CuTi2MoO6 in Pmma / r2SCAN+U / formation energy per atom -2.49 eV atom⁻¹
orthorhombic La<sub>3</sub>RuGe<sub>2</sub> in Pnma / r²SCAN / formation energy per atom -0.78 eV atom⁻¹
tetragonal CaMnTiN<sub>3</sub> in P4/nmm / r²SCAN / formation energy per atom -1.16 eV atom⁻¹
monoclinic InAlSnO<sub>5</sub> in C2/m / r2SCAN+rVV10 / formation energy per atom -2.29 eV atom⁻¹
Hg4SiO4 in P1 / r2SCAN+rVV10 / formation energy per atom -1.21 eV atom⁻¹
orthorhombic Sc<sub>2</sub>GaB<sub>2</sub> in Pmmm / r²SCAN / formation energy per atom -0.79 eV atom⁻¹
Mn2Au2O5 in P2/c / r2SCAN+U / formation energy per atom -1.23 eV atom⁻¹
monoclinic Ca<sub>4</sub>TiO<sub>5</sub> in C2/m / r²SCAN / formation energy per atom -3.08 eV atom⁻¹
trigonal MgCr<sub>2</sub>C in P-3m1 / r²SCAN / formation energy per atom 0.08 eV atom⁻¹
monoclinic Sr<sub>3</sub>IrO<sub>5</sub> in C2/c / HSE / formation energy per atom -2.18 eV atom⁻¹
trigonal Ti<sub>2</sub>Ga<sub>2</sub>N in P-3m1 / r²SCAN / formation energy per atom -0.97 eV atom⁻¹
FeSi3 in P-1 / r²SCAN / formation energy per atom -0.09 eV atom⁻¹
cubic HgFeVO<sub>4</sub> in F-43m / r2SCAN+U / formation energy per atom -1.71 eV atom⁻¹
orthorhombic W<sub>3</sub>In in Cmcm / r²SCAN / formation energy per atom 0.04 eV atom⁻¹
monoclinic CuMnO<sub>2</sub> in C2/c / r2SCAN+U / formation energy per atom -1.50 eV atom⁻¹
monoclinic Pb<sub>3</sub>Se<sub>4</sub> in C2 / r2SCAN+rVV10 / formation energy per atom -0.57 eV atom⁻¹
monoclinic C<sub>2</sub>N<sub>4</sub>Cl<sub>2</sub> in P2<sub>1</sub>/c / HSE06+D3 / formation energy per atom 0.38 eV atom⁻¹
cubic Ba<sub>2</sub>BiFeO<sub>6</sub> in Fm-3m / r2SCAN+U / formation energy per atom -2.18 eV atom⁻¹
tetragonal Sc<sub>29</sub>Ta<sub>8</sub>Ag<sub>38</sub>Al<sub>5</sub> in I-42m / r²SCAN / formation energy per atom -0.23 eV atom⁻¹
monoclinic FePtInO<sub>5</sub> in Cm / r2SCAN+U / formation energy per atom -1.41 eV atom⁻¹
hexagonal HgNiO<sub>2</sub> in P6<sub>3</sub>/mmc / r2SCAN+U / formation energy per atom -0.84 eV atom⁻¹
Ti2NbO5 in P1 / r2SCAN+U / formation energy per atom -3.05 eV atom⁻¹
monoclinic Ag2ScRuO5 in P2/c / r²SCAN / formation energy per atom -1.51 eV atom⁻¹
orthorhombic NbCoAs<sub>2</sub> in Pnma / r2SCAN+rVV10 / formation energy per atom -0.29 eV atom⁻¹